{"formula": "NbLuRa₂O₆", "sg": "Fm3̄m", "xc": "PBE0", "theoretical least direct gap [eV]": 5.36, "density [g/cm³]": 8.96}
{"formula": "NaInSb3As", "sg": "Pnma", "xc": "DFT-HSE06", "theoretical least direct gap [eV]": 0.93}
{"formula": "PtMnCdCuO₆", "sg": "Pmmm", "xc": "DFT-HSE06", "theoretical least direct gap [eV]": 1.37}
{"formula": "Be₂SiP₂Se", "sg": "I4̄m2", "xc": "r2SCANh", "theoretical least direct gap [eV]": 2.18, "density [g/cm³]": 3.08, "energy above competing phases [meV/atom]": 10}
{"formula": "BeAg₂SiSe₄", "sg": "Pmn2₁", "xc": "DFT-HSE06", "theoretical least direct gap [eV]": 1.85}
{"formula": "ZnCdP₄", "sg": "Pc", "xc": "DFT-HSE06", "theoretical least direct gap [eV]": 2.46}
{"formula": "CuAuInAlTe4", "sg": "I-4", "xc": "DFT-HSE06", "theoretical least direct gap [eV]": 0.77}
{"formula": "KTiTaO5", "sg": "Pnma", "xc": "DFT-HSE06", "theoretical least direct gap [eV]": 4.83}
{"formula": "W₁₅Te₆Se₁₀S₁₄", "sg": "P3", "xc": "HSE06+D3", "theoretical least direct gap [eV]": 1.13, "theoretical band gap with spin-orbit coupling [eV]": 0.89, "density [g/cm³]": 9.09, "energy above competing phases [meV/atom]": 47}
{"formula": "FeAlBP3O12", "sg": "P-3", "xc": "r2SCAN+U", "theoretical least direct gap [eV]": 3.02}
{"formula": "Al₂MgSiP₄", "sg": "Pmn2₁", "xc": "DFT-HSE06", "theoretical least direct gap [eV]": 2.69}
{"formula": "Be₃HgTe₄", "sg": "C2", "xc": "HSEsol", "theoretical least direct gap [eV]": 2.51, "theoretical band gap with spin-orbit coupling [eV]": 2.11, "density [g/cm³]": 6.29, "energy above competing phases [meV/atom]": 23}
{"formula": "TiPbRa₂O₆", "sg": "Fm3̄m", "xc": "DFT-HSE06", "theoretical least direct gap [eV]": 2.66}
{"formula": "LuGaB₂O₆", "sg": "R3̄", "xc": "r2SCANh", "theoretical least direct gap [eV]": 6.92, "density [g/cm³]": 6.14, "energy above competing phases [meV/atom]": 6}
{"formula": "AlP", "sg": "Iba2", "xc": "DFT-HSE06", "theoretical least direct gap [eV]": 2.73, "lab value": "AlP (cubic, F-43m): smallest direct gap = 3.6 eV (4.2 K, at Γ point)"}
{"formula": "CuAsTe2", "sg": "Pnma", "xc": "DFT-HSE06", "theoretical least direct gap [eV]": 0.84}